wurtzite SiGe (P63mc), (10-10) surface, 16.9 Å film, hydrogen-capped / r2SCAN / ionization potential (IP): 4.40 eV
MgBeO2 (P3m1), (11-20) slab, 4.5 Å thick layer / PBE / ionization potential (IP): 5.46 eV
MgZnO2 (P3m1), (11-20) surface, 8.2 Å film / r2SCAN / ionization potential (IP): 5.83 eV
SnGe3 (C2/m), (001) slab, hydrogen-terminated film, 7.2 Å thick / PBE+D3(BJ) / ionization potential (IP): 4.88 eV
ilmenite-type potassium metaantimonate, (10-11) slab, 18.2 Å thick layer / PBE0 / ionization potential (IP): 6.30 eV
indium(III) oxide (In2O3) (Pbcn), (010) slab, 5.6 Å thick layer / PBE / ionization potential (IP): 6.25 eV [lab value: In2O3 (Ia-3): ionisation energy 8.15 eV]
alumotantite (aluminum tantalate), (010) slab, 11.3 Å thick layer / r2SCAN / ionization potential (IP): 7.37 eV
In3As2Sb (I-4m2), (100) slab, 8.9 Å thick layer / PBE / ionization potential (IP): 4.66 eV